First-principles data

Crystal; Symmetry; Theory; Remark; Energy of mixing ΔE_mix (reference states: InAl3 and InGa3, both in space group Pmmm) [meV atom⁻¹]
InAlGa2; Pmmm; PBE; doubtful: the cell and its end members may not have kept one structure; 7.584